Task: estimate the r²SCAN+rVV10, against HSE06's band edges result for P at the S position (P(S)) in Ba2GeS4 [No. 11].
Answer: depth of the donor charge transition level from the CBM 2.03 eV, acceptor ionization energy of the dopant 1.46 eV and deepest defect level measured from the nearest band edge 1.46 eV